TaCoRh$_{2}$ [No. 123]; hybrid DFT (HSE06); lowest q = 0 optical phonon frequency ν$_{opt}$ (minus sign if imaginary): 133.3 cm⁻¹